Calculated properties

a monoclinic CsVS2(100) slab (C2/c, #15) (10.2 Å thick film) was studied in LDA (remark: doubtful), where its spin polarisation near the Fermi level equals -40.35 %.